Calculated properties

## GeSi₃O₈ [#71]
GLLB-SC results
theoretical E_gap: 5.93 eV

## NaCl-type lanthanum monotelluride, (110) facet, 13.6 Å thick film
WC results
remark: doubtful
density of states within about 0.2 eV of the Fermi energy: 0.732 states/eV per atom

## Co (cobalt), (110)-cut slab, thickness ≈ 8 Å, Ni substituted for the outermost Co
r²SCAN results
total magnetic moment per atom: 1.50 μ_B/atom

## FeGaCl6 [R3], sheet, 1 layer
LDA results
remark: doubtful: the cells may be in different spin or electronic states, so their differences needn't come from the stated change
largest single-site spin moment (m_max): 3.721 μ_B

## cubic aluminium phosphide
MS2 results
theoretical smallest direct gap: 3.950 eV
expt.: smallest direct gap 3.56 eV (300 K)

## In2Ga2Se3Te, As substituting for Se (site 3 of 3) in a sheet, 16.7% As
HSE06+D3(BJ) results
remark: doubtful
work function Φ: 5.48 eV

## KI [Pm-3m], (110) surface, 9.2 Å film
r2SCAN+D4 results
valence band maximum below the vacuum level: 5.23 eV
expt.: KI (Fm-3m): ionisation energy 7 eV (approximate intrinsic photoelectric threshold, photoemission threshold)

## TiZrS₂Se₂ [#164], As_Se defect, 1 in every 8 substituted
PBE+D3(BJ) results
lattice constant a: 3.524 angstrom
cell length c: 11.51 angstrom
⟨dNN⟩ (dopant site, 3-fold coordination): 2.693 angstrom
relative change in volume per atom: -1.414 %

## Sn₄Pt [#15], neutral Vac_Pt defect, 30-atom host supercell, Sn-rich regime
PBE results
remark: doubtful: it includes the strain energy of another functional's geometry
formation enthalpy: 0.88 eV

## NbZr₂N₃ [#164], (10-10) facet, 11.0 Å thick film
optB88-vdW results
work function Φ: 4.03 eV

## Zn₆SSe₅ [#1], As_Se defect (site 2 of 5), 1 in every 10 substituted
PBEsol results
lattice constant a: 3.888 angstrom
lattice parameter b: 6.510 angstrom
cell length c: 10.47 angstrom
⟨dNN⟩ (dopant site, 4-fold coordination): 2.390 angstrom
relative change in volume per atom: -0.373 %

## AgLi₂Sb [#63], (100) facet, 12.1 Å thick film
PBE results
surface energy: 0.38 J/m²

## NbLi₅O₅ [#12], Zn_Li defect (site 2 of 3), 1 in every 15 substituted
PBEsol results
lattice constant a: 9.790 angstrom
lattice parameter b: 3.994 angstrom
cell length c: 5.838 angstrom
⟨dNN⟩ (dopant site, 5-fold coordination): 2.095 angstrom
relative change in volume per atom: 1.717 %

## CuCoTiO4 [Imma], neutral Ti vacancy, 28-atom cell
PBEsol results
average outward relaxation of the first-neighbor shell around the defect: 0.152 angstrom
greatest distance moved by any host atom: 0.253 angstrom

## RuScBiTiO₆ [#146]
SevenNet-l3i5 (machine-learned potential) results
C44: 33.44 GPa
highest phonon frequency at q = 0 for the cell used in the calculation: 571.6 1/cm
formation energy referenced to the R3 phases of TiBiSc₂O₆ and TiBiRu₂O₆: 19.80 meV/atom
νH: 0.398
longitudinal acoustic velocity (polycrystalline average): 5.245 km/s
isotropic aggregate VS: 2.156 km/s

## thortveitite-type magnesium pyroarsenate, (110) facet, 5.2 Å thick film
PBE results
mean nearest-neighbour distance: 1.770 angstrom
film thickness (nucleus to nucleus): 4.290 angstrom
minimum interatomic distance: 1.698 angstrom

## AlScN₂ [#166], (11-20) facet, 9.2 Å thick film
SCAN results
valence band maximum below the vacuum level: 3.94 eV

## Fe₂BaP₂O₈ [#2], (100) facet, 8.1 Å thick film
PBE results
total magnetic moment per atom: 0.62 μ_B/atom

## Au₂SrO₄ [#88], neutral Vac_Sr defect, 28-atom supercell
optB88-vdW results
theoretical largest spacing between adjacent energy levels near the Fermi level: 1.443 eV
theoretical E_LUMO − E_HOMO: 0.000 eV

## NiZr₂P [#11], (010) facet, 3.6 Å thick film
PBE results
work function Φ: 3.50 eV

## body-centered cubic potassium metal, (111) facet, 10.5 Å thick film
PBE results
remark: doubtful: it includes the strain energy of another functional's geometry
surface energy: 0.13 J/m²
expt.: K (bcc, Im-3m): mean surface energy 0.149 J/m²

## IrNiSi2 [Pmc21]
PBE results
remark: without LO-TO splitting
highest phonon wavenumber at q = 0 (without LO–TO splitting): 420 1/cm

## Bi₃SbSe₃Te₃ [#8], (010) facet, 4.2 Å thick film
PBEsol results
surface energy: 0.30 J/m²

## Zn₄MgLi₃Ca₂Ba₂ [#6]
PBE results
average distance between Mg and its 12 nearest neighbours: 3.262 angstrom
average distance between Li and its 12 nearest neighbours: 3.279 angstrom